With rev-vdW-DF2, we obtain for VMoW2Se8 (No. 25) a density of states within about 0.4 eV of the Fermi energy of 0.373 states/eV per atom.

Calculations on a neutral Zr-on-Nb antisite (site 2 of 2) in Nb2ZrN3 (No. 155) (48-site supercell) with r2SCAN yield a density of states within about 0.4 eV of the Fermi energy of 0.329 states/eV per atom.

With N12, we obtain for a neutral As-on-Ni antisite (10-fold site) in Ni5TiAs (No. 123) (28-site supercell) a density of states within about 0.4 eV of the Fermi energy of 0.625 states/eV per atom.

With r2SCAN, we obtain for RhLa4 (No. 141) a density of states within about 0.4 eV of the Fermi energy of 1.164 states/eV per atom.

With LDA, we obtain for a neutral Ga-site vacancy (site 3 of 3) in AlGa3In4Se8 (No. 111) (32-site supercell) a density of states within about 0.4 eV of the Fermi energy of 0.427 states/eV per atom.

With r2SCAN+SOC, we obtain for Ti2C (No. 227) a density of states within about 0.4 eV of the Fermi energy of 0.489 states/eV per atom.

With LDA, we obtain for a S substitutional on P in IrFeCaP2 (No. 119) (1 in every 10 substituted) a density of states within about 0.4 eV of the Fermi energy of 0.469 states/eV per atom.

With r2SCAN, we obtain for a B substitutional on P (next to 2 Co, 1 Fe and 1 P) in CoFeP4 (No. 10) (1 in every 16 substituted) a density of states within about 0.4 eV of the Fermi energy of 0.174 states/eV per atom, a spin polarization near EF of 11.84 %, a total magnetic moment per cell of 1.884 μ_B and a max. atomic spin moment ms of 0.517 μ_B.

Calculations on Se substituting for Te (next to 3 Ag and 3 Sb) in Ag4GeSb3Te8 (R-3m) (6.25% Se) with OFR2 yield a density of states within about 0.4 eV of the Fermi energy of 0.293 states/eV per atom.

Calculations on a Pb substitutional on Ag in Al7Ag2La3 (No. 166) (1 in every 8 substituted) with rMS-RPBEl yield a density of states within about 0.4 eV of the Fermi energy of 0.379 states/eV per atom.

With N12, we obtain for an Au substitutional on Co (4-fold site) in Co7Ti4Ge6 (No. 229) (1 in every 14 substituted) a density of states within about 0.4 eV of the Fermi energy of 0.888 states/eV per atom.

Calculations on AlFeGe (No. 107) with LDA yield a density of states within about 0.4 eV of the Fermi energy of 0.390 states/eV per atom, a spin polarization near EF of 3.69 % and a max. atomic spin moment ms of 1.089 μ_B.